r2SCAN+rVV10 gives the band of the bend of CH bonded to two C and Ru (mixed with the C-C stretch of CH bonded to two C and Ru; bend of CH bonded to two C and two Ru; the 3rd highest in wavenumber of 6 such; 2 modes per cell) at the reacting site before the step C5H5* → C5H4* + H* (earlier: Cp is adsorbed alone) on pristine Ru(0001) slab (1.0 nm² surface cell) (remark: such values missed their lab check in r2SCAN+rVV10) an intensity-weighted band center in the harmonic approximation of 1051 1/cm.
HSE06 + one-dimensional multiphonon theory predicts that F on the O site adjacent to a Zn vacancy in zincite (zinc oxide) (net spin moment: 1 μB for charge 0, 0 μB for charge -1) (remark: such values missed their lab check badly, and real capture can be far faster) has a σ$_{n}$ (direct multiphonon, 300 K, q = 0) of 8.4e-19 cm², a σ$_{n}$ (direct multiphonon, 150 K, q = 0) of 1.6e-19 cm², a σ$_{n}$ (direct multiphonon, 450 K, q = 0) of 2.6e-18 cm², a direct multiphonon rate coefficient for electron capture at T = 300 K into the defect with initial charge q = 0 of 2e-11 cm³/s and an activation energy of the electron capture cross-section near 300 K, charge state 0 of 0.07 eV.
r2SCAN predicts that an O atom (bonded to 3 In and 1 Zn; 3.17 Å from the defect) at an O vacancy holding one H (charge +1; as H on metal; the missing O was bonded to 1 In and 2 Zn; nearest metals Zn at 1.9 Å, Zn at 2.0 Å, In at 2.1 Å, In at 3.3 Å and Ga at 3.4 Å) in amorphous mixed oxide of indium, gallium and zinc in the atomic proportions 3:1:2 (remark: such values missed their lab check; a learned potential made the glass) has a ¹⁷O C_Q of 2.33 MHz and an electric field gradient asymmetry parameter of 0.45.
PBEsol on HSE06 geometries gives Al on the Ga site adjacent to Zn on the Ga site in monoclinic gallium(III) oxide (charge +1, spin 1, on the Ga site with 4 O at a mean 1.84 Å and the Ga site with 6 O at a mean 2.00 Å, about C1 symmetry, nucleus: O with 3 Ga at 1.86 to 2.01 Å, 2.41 Å from the atom with the most spin) a ¹⁷O Fermi contact term of -15.8 MHz, an anisotropic part b of the ¹⁷O hyperfine interaction (A∥ = a$_{iso}$ + 2b) of -19.0 MHz, a ¹⁷O C$_{Q}$ of 1.41 MHz and a spin-up minus spin-down electron count in the atom's Voronoi cell of 0.239 electrons.
HSE06 predicts that Ca on the Al site adjacent to H at an interstitial site in wurtzite aluminum nitride (lowest-energy configuration for each charge state) (remark: not checked against measurements) has a (+/0) charge transition level above the VBM of 0.50 eV, a linear pressure coefficient of ε(+1/0) − E$_{VBM}$ of -1 meV/GPa and a pressure derivative of the (+1/0) level depth below the conduction-band minimum of 45 meV/GPa.
LAK on r2SCAN geometries gives an O atom (bonded to 1 In and 3 Zn; to 4 Zn without the defect; 2.26 Å from the defect) at an O vacancy (charge +2; the missing O was bonded to 2 In and 1 Zn; nearest metals In at 2.1 Å, Zn at 2.2 Å, In at 2.3 Å, Zn at 2.6 Å and Zn at 3.2 Å) in amorphous In-Zn oxide (In:Zn = 1:2) (remark: such values missed their lab check; a learned potential made the glass) a ¹⁷O C_Q of -2.08 MHz.
r2SCAN+rVV10//rev-vdW-DF2 predicts that AlH(CH$_{2}$CHCH$_{2}$)(ads) → Al(CH$_{2}$CHCH$_{2}$)(ads) + H(ads) on Al-terminated Ni$_{2}$Al$_{3}$(10$\bar{1}$1) (remark: this method puts whole depositions too far uphill) has a ΔE$_{rxn}$ (species adsorbed separately) of 0.22 eV.
PBEsol on rescaled r2SCAN geometries gives a suspended (112)-oriented film, 0.23 nm in thickness, of Al3 Hf1 in I4/mmm (Al3Ti-type (D0₂₂), 1 atomic layer, at 300 K, current direction [1$\bar{1}$0]) (remark: not checked against measurements; the relaxation wasn't fully converged; functionals differ widely on its moments) a Sharvin conductance per unit width with E$_{F}$ shifted by -0.2 eV of 1.53 G₀/nm, a Sharvin conductance per unit width with E$_{F}$ shifted by -0.1 eV of 1.37 G₀/nm, a Sharvin conductance per unit width with E$_{F}$ shifted by +0.1 eV of 1.34 G₀/nm and a Sharvin conductance per unit width with E$_{F}$ shifted by +0.2 eV of 1.47 G₀/nm.
r2SCAN-D4/SMD//B3LYP-D4 predicts that the aqueous cleavage of the Si-O bond of Si-OH at a corner of the cube Si8O12, whose other corners bear H (a cluster model of SiO2) by HF2⁻ (microsolvated by 3 extra waters, 1 mol/L etchant, associative route) (remark: this method missed its lab check; the change with temperature is unreliable) has a per-bond log10 TST rate (rate in s⁻¹) for 1 M etchant at T = 80 °C of 3.6.
harmonic transition-state theory on rev-vdW-DF2 gives the reaction AlH2(EtCp)* → AlH2* + (EtCp)* on Al/Ru-terminated RuAl(110) (remark: this method missed its lab check on barriers; close to its periodic image, so may depend on the cell's size; the barrier may be too low, as DFT didn't follow the whole path) a log10 of the backward rate constant in site⁻¹ s⁻¹ at 300 °C and unit coverages of 2.8 and a log10 of the fraction of gas-phase collisions with the surface that lead to reaction at 300 °C of 0.0.
harmonic transition-state theory on r2SCAN+rVV10//rev-vdW-DF2 gives the surface reaction OCCHCO_ads → CHCO_ads + CO_ads over Rh(100) (remark: the same calculation in rev-vdW-DF2 missed its lab check on barriers) a log10 of the forward rate constant in s⁻¹ at 200 °C of 10.6, a log10 of the forward rate constant in s⁻¹ at 300 °C of 11.2, a log10 of the forward rate constant in s⁻¹ at 400 °C of 11.5 and a log10 of the backward rate constant in site⁻¹ s⁻¹ at 300 °C and unit coverages of 0.9.
transition-state theory on HSE06-D3(BJ)//r2SCAN+rVV10 predicts that the reaction O-H* + O-AlMe(OiPr)* → (O)2Al(OiPr)* + CH4 (later ligand exchange; following O-H* + AlMe2(OiPr) → O-AlMe(OiPr)* + CH4; the grafted Al is bonded to two O and one OH of the surface) on hydroxylated m-HfO$_{2}$(001) with 7.6 bridging OH per nm² (cell area 1.06 nm²) (remark: r2SCAN+rVV10 missed its lab check on barriers) has a log10 of the barrier-crossing rate constant (k in s⁻¹) at 100 °C of 0.9, a log10 of the barrier-crossing rate constant (k in s⁻¹) at 200 °C of 3.5, a log10 of the barrier-crossing rate constant (k in s⁻¹) at 300 °C of 5.2 and a log10 of the barrier-crossing rate constant (k in s⁻¹) at 400 °C of 6.3.
ωB97M-V/C-PCM//B3LYP-D4 predicts that Si–C bond breaking by HF molecules in aqueous solution for SiF$_{3}$–CH$_{2}$OH, a cluster model of an unexposed or plasma-treated low-k dielectric film (microsolvated by 3 extra waters, 1 mol/L etchant, associative route) (remark: this method missed its lab check) has a ΔG‡(25 °C, largest rise from reactants or any earlier minimum) of 126.8 kJ mol⁻¹ and a per-bond log10 TST rate (rate in s⁻¹) for 1 M etchant at T = 25 °C of -9.4.
r2SCAN gives an O atom (bonded to 2 In and 2 Zn; 2.04 Å from the defect) at an O vacancy (charge +2; the missing O was bonded to 2 In and 1 Ga; nearest metals In at 1.4 Å, In at 2.5 Å, Zn at 2.9 Å, Ga at 3.0 Å and Zn at 3.3 Å) in amorphous mixed oxide of indium, gallium and zinc in the atomic proportions 5:1:3 (remark: not checked against measurements; a learned potential made the glass; includes a lasting rearrangement of the glass; without the cell's charged background, about 0.2 eV higher per unit of positive charge; with the core hole its sign may differ) an O 1s XPS binding energy shift (initial-state approximation) referenced to the mean of all O sites in the defect-free film of -0.06 eV and an initial-state chemical shift of the O 1s XPS binding energy from the same atom's defect-free value of 0.08 eV.
ωB97X-D3(BJ) predicts that the reactant complex of the gas-phase ligand exchange Ga(C2H5)F2 + Zn(C2H5)2 → Ga(C2H5)2F + Zn(C2H5)F (singlet) has a Zn–F distance (bond formed in the reaction) of 2.58 Å and a Mayer bond order of the Zn–F bond formed in the reaction of 0.08.
r2SCAN+rVV10 predicts that a surface Ti atom (bonded to 5 N, and to C of the adsorbate; 0.1 Å below the adsorbate-free surface's top heavy atom) beside intact adsorbed CF2 on clean (100) surface of TiN (surface coverage 0.86 nm⁻²) has a shortest Ti–N bond length of 2.00 Å, a longest Ti–N bond of 2.29 Å and a length of the Ti-C bond to the adsorbed species of 2.12 Å.
LAK on r2SCAN geometries predicts that an In atom (bonded to 6 O at 2.03 to 2.45 Å) in amorphous mixed oxide of indium, gallium and zinc in the atomic proportions 3:1:1 (undefected host, quenched structure no. 8) (remark: such values missed their lab check, which had only other elements; a learned potential made the glass) has a ¹¹⁵In quadrupolar coupling constant C_Q of 185 MHz.
RPBE at r2SCAN's lattice gives Si on the Sb site adjacent to H at an interstitial site in zinc blende gallium antimonide (charge 0, C3v symmetry, local vibrational mode: the highest of 4, mainly a stretch of Si-H) (remark: rough, as the stretch pulls hard on its neighbours) a harmonic vibrational frequency (64-site supercell, single k-point) of 1895 1/cm.
HSE06 on r2SCAN geometries gives substitutionally W-doped MgZnO$_{2}$ (Pmc21, 6.25% of Zn sites, 1.3×10²¹ cm⁻³) (ordered alloy, periodic array of neutral dopants, at the undoped r2SCAN lattice, site symmetry 1, no spin-orbit coupling) (remark: not checked against measurements; another form is close in energy, and other methods may prefer it) a ⟨E⟩ − E$_{VBM}$ of the lowest majority-spin W d conduction-band level of 5.00 eV, a minimum energy of the lowest spin-majority W d level in the CB, measured from the valence band maximum of 4.88 eV, an upper edge of the lowest majority-spin W d band in the conduction band, above the VBM of 5.09 eV, a degree of filling of the lowest majority-spin tungsten d impurity level in the conduction band of 0.0 % and a fraction on W of the lowest W d level in the majority-spin conduction band of 60 %.
r2SCAN predicts that an O atom (bonded to 1 In and 2 Ga; 2.78 Å from the defect) at interstitial H (charge -1; as H on metal; nearest metals Ga at 1.5 Å, In at 2.3 Å, Ga at 3.4 Å, Ga at 3.7 Å and Zn at 3.8 Å) in amorphous mixed oxide of indium, gallium and zinc in the atomic proportions 3:2:1 (remark: such values missed their lab check; a learned potential made the glass; usually not the lowest form at this charge; includes a lasting rearrangement of the glass) has a ¹⁷O C_Q of 4.20 MHz and an electric field gradient asymmetry parameter of 0.60.
r2SCAN predicts that In on P's site in zinc-blende InP in F-43m (net spin 2 μB at charge 0 and 1 μB at charge -1) (remark: this method missed its lab check) has a (0/-) charge transition level above the VBM of 0.78 eV and a (0/-) charge transition level below the CBM of 0.25 eV.
PBEsol gives the band of the rock of CH3 bonded to Si (the lower in wavenumber of 2 such; one mode per cell) at the reacting site after the step N-H* + SiMe2(NMe2)2 → N-SiMe2(NMe2)* + HNMe2 on β-phase Si$_{3}$N$_{4}$ (0001) surface with areal densities of 6.0 NH$_{2}$/nm² and 6.0 NH/nm² (1.5 nm² surface cell) (remark: not checked against measurements; the product may have lower forms; rough, from few k-points) an infrared band strength per cell, summed over the two in-plane axes of 1.3 km/mol.
RPBE//rev-vdW-DF2 predicts that the reaction SiH3CH3* → SiH2CH3* + H* on Si-terminated NiSi2(111) precovered with 1.7 PF3 per nm² (1.15 nm² cell) (remark: the reactant is unbound in this method, so this means little) has an activation energy (E$_{a}$) relative to the adsorbed reactant state of 1.10 eV.
HSE06 predicts that Ge on Ga's site near the interface of Si3N4 on the polar faces of GaN (3.2 Å into the GaN from interface 1, the Ga face, (0001), of GaN against Si3N4) (remark: one site in one model; shallow levels aren't counted) has a stable charge state across the GaN band gap of 1 e.